DFT results

* TaGeSi [F222]: PBEsol enthalpy of formation -0.39 eV/atom
* KCs₄F₅ [I4, No. 79]: r2SCAN-L theoretical minimum direct energy gap 5.824 eV